At the PBEsol level, the Si$_{Al}$ defect in AlCuNi$_{2}$ in R$\bar{3}$m (Si doping level: 12.5%) shows a N(E) within ~0.4 eV of E$_{F}$ of 1.061 states/eV per atom.

According to HSE06, the W$_{Mn}$ defect in AlB$_{2}$Mn$_{2}$ MAB phase (1 of 10 replaced) has a N(E) within ~0.4 eV of E$_{F}$ of 0.294 states/eV per atom, an electron spin polarization in an energy window around E$_{F}$ of -48.10 %, a total spin magnetic moment of the cell of 24.08 μ_B and a largest single-site spin moment (m$_{max}$) of 2.874 μ_B.

According to HSE06, the neutral Ti$_{Ge}$ defect in Ge$_{2}$SiTi$_{5}$ in Fmmm (supercell of 32 atoms) has a N(E) within ~0.4 eV of E$_{F}$ of 0.689 states/eV per atom.

At the r²SCAN+rVV10 level, CuWS4 in C2/c shows a N(E) within ~0.4 eV of E$_{F}$ of 0.485 states/eV per atom.

At the vdW-DF-cx level, Al$_{9}$MgSc$_{2}$ in P4/mmm shows a N(E) within ~0.4 eV of E$_{F}$ of 0.381 states/eV per atom.

According to r2SCAN, a neutral Ta-on-Co antisite in TaCo in P63/mmc (36-atom cell) has a N(E) within ~0.4 eV of E$_{F}$ of 1.018 states/eV per atom.

At the PBEsol level, the neutral V$_{Y}$ defect in GaPd$_{4}$Sn$_{3}$Y$_{2}$ in P$\bar{4}$m2 (supercell of 30 atoms) shows a N(E) within ~0.4 eV of E$_{F}$ of 0.522 states/eV per atom.

According to PBEsol, the neutral Sc$_{i}$ defect in AsScTe in P4/nmm (supercell of 24 atoms) has a N(E) within ~0.4 eV of E$_{F}$ of 0.195 states/eV per atom.

At the PBEsol level, the neutral V$_{C}$ defect in CCuNb$_{2}$ MAX phase (supercell of 32 atoms) shows a N(E) within ~0.4 eV of E$_{F}$ of 0.683 states/eV per atom.

At the vdW-DF-cx level, the Cr$_{Mo}$ defect (next to 6 Se) in Mo$_{3}$NbSe$_{4}$Te$_{4}$ in P3m1 (1 of 9 replaced) shows a N(E) within ~0.4 eV of E$_{F}$ of 0.365 states/eV per atom and a largest single-site spin moment (m$_{max}$) of 1.153 μ_B.

At the SCAN level, Ba$_{3}$InO$_{9}$Sb$_{2}$ in P$\bar{3}$m1 shows a N(E) within ~0.4 eV of E$_{F}$ of 0.054 states/eV per atom.

At the SOGGA level, the N$_{C}$ defect in CLaRu$_{2}$Zn$_{2}$ in P4/mmm (1 of 4 replaced) shows a N(E) within ~0.4 eV of E$_{F}$ of 0.479 states/eV per atom.

According to HSE06, the neutral V$_{C}$ defect (next to 2 Hf, 3 Nb and 1 W) in C$_{4}$HfNb$_{4}$W in P$\bar{1}$ (supercell of 30 atoms) has a N(E) within ~0.4 eV of E$_{F}$ of 0.318 states/eV per atom.

According to BLYP, the neutral V$_{Bi}$ defect in AsBi$_{2}$Se in R$\bar{3}$m (supercell of 28 atoms) has a N(E) within ~0.4 eV of E$_{F}$ of 0.439 states/eV per atom.

At the PBEsol level, the neutral V$_{Au}$ defect in AuCMn$_{2}$ in P6$_{3}$/mmc (supercell of 32 atoms) shows a N(E) within ~0.4 eV of E$_{F}$ of 0.734 states/eV per atom, an electron spin polarization in an energy window around E$_{F}$ of -2.74 %, a total spin magnetic moment of the cell of 37.1 μ_B and a largest single-site spin moment (m$_{max}$) of 2.272 μ_B.

According to HSE06, Ag substituting for Ti in Hf3Ti2C5 in C2/m (1 in 6) has a N(E) within ~0.4 eV of E$_{F}$ of 0.160 states/eV per atom.

At the r2SCAN level, the neutral V$_{Al}$ defect in Al$_{3}$CoSn$_{2}$Y$_{3}$ in P31m (supercell of 27 atoms) shows a N(E) within ~0.4 eV of E$_{F}$ of 0.367 states/eV per atom.

At the PBEsol level, the Al$_{Ni}$ defect in Mn$_{3}$Ni in Fmmm (1 of 8 replaced) (remark: doubtful) shows a N(E) within ~0.4 eV of E$_{F}$ of 1.016 states/eV per atom, an electron spin polarization in an energy window around E$_{F}$ of 8.52 %, a total spin magnetic moment of the cell of 9.413 μ_B and a largest single-site spin moment (m$_{max}$) of 1.866 μ_B.

According to PBEsol, the neutral V$_{Zr}$ defect (site 2 of 2) in ordered Hf$_{0.25}$Zr$_{0.75}$Co in Pmmm (supercell of 32 atoms) has a N(E) within ~0.4 eV of E$_{F}$ of 0.927 states/eV per atom.

At the AM05 level, the neutral Pt$_{Y}$ defect (site 2 of 2) in Pt$_{12}$TaY$_{3}$ in P4/mmm (supercell of 32 atoms) shows a N(E) within ~0.4 eV of E$_{F}$ of 0.647 states/eV per atom.

At the rev-vdW-DF2 level, the neutral V$_{Ta}$ defect (site 2 of 2) in HfN$_{3}$NbTa in P3m1 (supercell of 48 atoms) shows a N(E) within ~0.4 eV of E$_{F}$ of 0.284 states/eV per atom.

At the r2SCAN level, the Ta$_{Zr}$ defect in GaIn$_{2}$Zr in P4/mmm (1 of 8 replaced) shows a N(E) within ~0.4 eV of E$_{F}$ of 0.406 states/eV per atom.

At the r²SCAN+SOC level, orthorhombic LaO$_{3}$Ti shows a N(E) within ~0.4 eV of E$_{F}$ of 0.457 states/eV per atom.

According to r²SCAN+SOC, AlScZr in I4mm has a N(E) within ~0.4 eV of E$_{F}$ of 0.767 states/eV per atom.

At the HSE06 level, AlGePt$_{4}$Sc$_{2}$ in Amm2 shows a N(E) within ~0.4 eV of E$_{F}$ of 0.226 states/eV per atom.

At the r2SCAN level, Zr5Sc3Pb8 in Cm shows a N(E) within ~0.4 eV of E$_{F}$ of 0.476 states/eV per atom and a mixing enthalpy with respect to Pnma ScPb and Pnma ZrPb of -5.573 meV/atom.

At the TM level, Pd$_{6}$SrTi in P4/mmm shows a N(E) within ~0.4 eV of E$_{F}$ of 0.619 states/eV per atom.

According to HSEsol, the Y$_{Sn}$ defect in Mn$_{3}$Sn in P6$_{3}$/mmc (1 of 6 replaced) has a N(E) within ~0.4 eV of E$_{F}$ of 0.463 states/eV per atom, an electron spin polarization in an energy window around E$_{F}$ of -50.48 %, a total spin magnetic moment of the cell of 74.55 μ_B and a largest single-site spin moment (m$_{max}$) of 4.311 μ_B.

According to PBEsol, Pt substituting for Pd (next to 8 Pd and 4 Ta) in TaPd6Bi in P4/mmm (1 in 24) has a N(E) within ~0.4 eV of E$_{F}$ of 0.564 states/eV per atom.

At the HSE06 level, Au2CuIn2Sn in P-4m2 shows a N(E) within ~0.4 eV of E$_{F}$ of 0.313 states/eV per atom.

At the r2SCAN level, Ge substituting for Ga (site 4 of 4) in Ga4AlAsSb4 in R3m (25% Ge) shows a N(E) within ~0.4 eV of E$_{F}$ of 0.203 states/eV per atom.

According to HSE06, Zr6RhBi2 in P-62m has a N(E) within ~0.4 eV of E$_{F}$ of 0.560 states/eV per atom.